At the DD-r2SCAN level, the Mg_Si-B_C associate in 4H-silicon carbide (P6_3mc, no. 186) (on the quasi-cubic site of C and the quasi-cubic site of Si, net spin 1 μB at charge +2 and 2 μB at charge +1) (remark: it has rearranged away from the named sites; one charge is never the lowest (negative U); the same atoms are lower as another defect; from an extrapolated curve; such barriers missed their lab check, and real ones can be far lower) shows a classical barrier for electron capture at charge state +2 (configuration-coordinate diagram) of 1.21 eV and a classical thermal barrier for hole capture from the 1D configuration-coordinate model, starting charge state +1 of 0.98 eV.

At the HISS level, N on O's site next to N on O's site in monoclinic HfO2 (P21/c) (on the O site with 3 Hf neighbours at a mean 2.08 Å and the O site with 3 Hf neighbours at a mean 2.08 Å, net spin 0 μB at charge 0 and 1 μB at charge -1, in a metastable form at charge -1) (remark: it has rearranged away from the named sites; one charge is never the lowest (negative U); such barriers missed their lab check, and real ones can be far lower) shows a classical barrier for electron capture at charge state 0 (configuration-coordinate diagram) of 0.02 eV and a non-radiative electron-capture barrier by Marcus theory, starting from charge state 0 of 0.03 eV.